r2SCAN, of the electrons alone, at long wavelengths run on NiSi3P4 (I-42m) finished: Δn = 0.121, real part of the refractive index = 3.991
r2SCAN, of the electrons alone, at long wavelengths run on WO₃ (Cmcm) finished: Δn = 0.322, real part of the refractive index = 2.272 [expt.: WO3 (P21/c): size of the birefringence 0.42 (single crystal, 298 K, maximum birefringence, modified Chaulnes method), refractive index 2.3]
HSE06, of the electrons alone, at long wavelengths run on KTa(BO₃)₂ (R-3) finished: Δn = 0.237, real part of the refractive index = 1.721
r2SCAN, of the electrons alone, at long wavelengths run on HfS₂ (P4₂/mnm) finished: Δn = 0.233, real part of the refractive index = 3.066 [expt.: HfS2 (P-3m1): refractive index 2.49]